Computed values

HSE06 on r2SCAN geometries predicts that an O atom (bonded to 2 In and 1 Ga at 1.83 to 2.29 Å) in amorphous In-Ga-Zn oxide (In:Ga:Zn = 1:1:2) (defect-free, quenched sample 8) (remark: such values missed their lab check; a learned potential made the glass) has a quadrupole coupling C_Q of ¹⁷O of 5.00 MHz.

r²SCAN gives an In atom (bonded to 5 O at 2.03 to 2.59 Å) in a-In–Ga–Zn–O with cation ratio In:Ga:Zn = 3:1:1 (undefected host, quenched structure no. 8) (remark: such values missed their lab check, which had only other elements; a learned potential made the glass) a quadrupole coupling C_Q of ¹¹⁵In of 251 MHz and a field-gradient asymmetry η of 0.76.

ωB97X-D3(BJ) gives the TS of the protolysis Si(OCH3)4(g) + HBr(g) → SiBr(OCH3)3(g) + CH3OH(g) (on the singlet potential energy surface) a H-O distance (forming bond) of 0.98 Å and a H-O Mayer bond order (forming bond) of 0.86.

LDA predicts that rock salt ZnO with Na on 25% of the cation sites and Sc on 25% of the cation sites (stress-free, one quasi-random Zn24Na12Sc12O48 cell) (remark: not checked against measurements) has a lattice constant a of 4.324 Å.

rev-vdW-DF2 gives subsurface B_i in NiAl(100) (Al termination) (B: 1.5 at./nm², strongest-binding site 2.15–4.3 Å deep) (remark: run without spin, though it may be magnetic) a height of B above the clean surface's top atoms of -3.51 Å, a distance from B to the nearest Ni of 1.91 Å, a distance from B to the nearest Al of 2.09 Å and a Bader charge of B of -1.11 e.

harmonic transition-state theory on r2SCAN+rVV10//rev-vdW-DF2 predicts that Rh(acac)(CO)2(ads) → Rh(acac)(CO)(ads) + CO(ads) on Rh(111) at a precoverage of 11.4 Al nm⁻² (1.57 nm² cell, acac: acetylacetonate) (remark: the same calculation in rev-vdW-DF2 missed its lab check on clean surfaces' barriers; the layer has a lower arrangement that the search missed; the surface itself rearranges; the search may have missed a lower arrangement of the layer; the slab's lower magnetic state isn't used; may be too fast, as any rise to the separated fragments isn't counted) has a log10 of the reaction probability per collision from the gas (300 °C) of 0.0.

r2SCAN-D4/SMD//B3LYP-D4 gives Si–Si oxidation by HO2⁻(aq) in silicon modeled as the SiF3-SiH2F cluster (microsolvated by 3 additional H2O, c(etchant) = 1 mol/L, oxidation in multiple steps) (remark: this method missed its lab check; the change with temperature is unreliable) a log10 of the Eyring rate per bond in s⁻¹ (80 °C, 1 mol/L of etchant) of 6.8.

HSE06 on r2SCAN geometries gives an In atom (bonded to 6 O at 2.08 to 2.26 Å) in In-Zn-O in the amorphous phase (In:Zn at. ratio 5:1) (undefected host, quenched structure no. 7) (remark: such values missed their lab check, which had only other elements; a learned potential made the glass) a quadrupole coupling C_Q of ¹¹⁵In of -168 MHz.

PBEsol ΔSCF on r2SCAN+rVV10 geometries gives a C atom (in C7H9; bonded to H and 2 C, and to Ir of the surface; one of 2 alike) of the adsorbed product of the step Ru(EtCp)2 → Ru(EtCp)* + EtCp* on Ir(111), with a quarter layer of O in fcc hollows (2×2) (coverage 0.98 per nm²) (remark: its lab check passed, but had no case like this; the product may have lower forms) a core-level C 1s binding energy (from the Fermi level, calibrated to one measured line) of 283.82 eV.

r2SCAN+rVV10 gives HF-covered tetragonal SrTiO3(001), SrO-terminated, at 2.5 HF per nm², starting from the bare surface (1.21 nm² supercell) a mean Bader charge before the modification (surface Sr bonded to 1 F of the added atoms) of 1.61 e, a mean Bader charge after the modification (surface Sr bonded to 1 F of the added atoms) of 1.64 e, a mean length of the intact back bonds to O before the modification (surface Sr bonded to 1 F of the added atoms) of 2.671 Å and a mean length of the intact back bonds to O after the modification (surface Sr bonded to 1 F of the added atoms) of 2.732 Å.

HSE06-D3(BJ)//r2SCAN+rVV10 predicts that the etch step *TiCl2 + *O + HF(g) + H2O(g) → *TiCl2-F + *O-H + H2O(g), where F is shared with Ti (HF splitting its H-F bond over TiCl2 and O, with H2O as the proton's relay) on chlorinated (110) face of rutile-phase TiO2 carrying 2.6 terminally bound and 2.6 bridge-bonded chlorine atoms per nm² (starting coordination of one Ti at the site: 4 O at 1.83, 1.84, 1.96, 2.01 Å + 2 Cl at 2.47, 2.50 Å, A_cell = 1.15 nm²) (remark: not checked against measurements; includes the strain of a crowded layer; other bonds change too; sensitive to the slab's thickness; the product isn't quite the equation's) has a reaction energy (from the separated reactants to the separated products) of -0.44 eV, a reaction energy (from the separated reactants to the adsorbed products, before desorption) of -1.27 eV and a desorption energy of the gaseous product of 0.82 eV.

r2SCAN+rVV10 gives a short-circuited ZrN(111)/Al0.75Y0.25N(0001)/ZrN(111) capacitor with a wurtzite film and N-terminated electrodes (t = 8 cation layers, cation-ordered alloy (minority species in zigzag chains), ZrN (B1) strained to lattice-match the film, monodomain state) (remark: not checked against measurements; an electrode reconstructed; an interface reacted) an out-of-plane electric field in the film (negative if it opposes the polarization) of -4.6 MV/cm.

LDA predicts that a bilayer of ZrSSe (S-Zr-Se from the bottom) on ZrS2 in AbC AcB stacking (sites lettered from the bottom, anions in capitals, strained to a common lattice) (remark: not checked against measurements) has a valence band maximum relative to the vacuum above of -5.876 eV and a conduction band minimum relative to the vacuum above of -5.530 eV.

HSE06 at r2SCAN's lattice gives the silicon-germanium pair (SiY–GeY) in cubic Y2O3 (Ia-3, No. 206) (defect charge +2, C1 point symmetry) a mean distance from Si to 4 O neighbours (for the defect's Si) of 1.682 Å.

TASK predicts that an As vacancy near the interface of Al2O3 on In0.5Ga0.5As(110) (9.1 Å into the In0.5Ga0.5As from interface 2, the lower (110) face of In0.5Ga0.5As against Al2O3, at a site bonded to 2 Ga + 2 In) (remark: one site in one model; the defect moves or rebonds away from this site; the same calculation in HSE06 missed its lab check) has an effective correlation energy U (charge -2) of -0.17 eV.

rev-vdW-DF2 predicts that the dissociation step *CH3OH → *CH3 + *OH on Br/Mo(321) with 6.3 Br atoms per nm² already on the surface (supercell area of 1.11 nm²) (remark: this method missed its lab check on clean surfaces' barriers; a structure isn't fully relaxed; the layer rearranges into a higher form than its reference, and a lower one may exist; a lower path, on which other bonds change too, may exist) has an activation barrier from the adsorbed reactant of 1.04 eV, a reverse activation barrier from the separately adsorbed products of 2.49 eV and an energy of the transition state less that on the clean surface, both relative to the gas of 0.52 eV.